orthorhombic MDH in Fdd2, substrate: MgO(001)
functional: vdW-DF-cx
ε_misfit on MgO(001) (best simple lattice match): 1.4 %
minimal coincident interface area (MCIA) with MgO(001) at 2% tolerance: 18 Å²